First-principles data

Si4GeC3 (P3m1); DFT (LDA); DOS within ~0.4 eV of EF 0.218 states/eV per atom
RhF3 (rhodium trifluoride) (No. 167), O incorporated on the F sublattice (O_F), 4.17% O doping; vdW-DF-cx; total spin magnetic moment of the cell 1 Bohr magnetons; highest spin magnetic moment among all atomic sites 0.431 Bohr magnetons
ordered TiS0.5Se0.75Te0.75 (No. 156), As incorporated on the Te sublattice (As_Te) (site 3 of 3), 1/9 substitution; PBE+D3(BJ); DOS within ~0.4 eV of EF 0.677 states/eV per atom
perovskite potassium magnesium fluoride (No. 221), Cu incorporated on the Mg sublattice (Cu_Mg), 12.5% Cu doping; LDA+U; total spin magnetic moment of the cell 1 Bohr magnetons; highest spin magnetic moment among all atomic sites 0.733 Bohr magnetons
Ni3Sn-type Mg0.75Cd0.25(10-10) surface, 10.9 Å thick layer; DFT-PBE; surface energy σ 0.6 J/m^2
D022-Ga3Ti(100) surface, 5.7 Å thick layer; SevenNet-l3i5 (machine-learned potential); surface energy σ 1.2 J/m^2
ordered Si0.5Ge0.5SSe (No. 1); DFT (LDA); cell volume per atom 23 A^3/atom
ordered AlAs0.5P0.25Sb0.25 (No. 6); B3LYP; calculated band gap Eg 2.0 eV
BiNbLi2O6(11-20) surface (No. 148), 7.8 Å thick layer; HSE06@PBE; ionisation energy 8.3 eV
CdCaY4Se8 (No. 216); PET-MAD-S 1.6 (machine-learned potential); bulk modulus B 52 GPa
Zn2MgO3(100) surface (No. 36), 9.7 Å thick layer; DFT-PBEsol; surface energy σ 1.1 J/m^2
PtS2 (platinum disulfide) (No. 164), atomically thin sheet, 3-layer; DFT (LDA); electron affinity (EA) 5.1 eV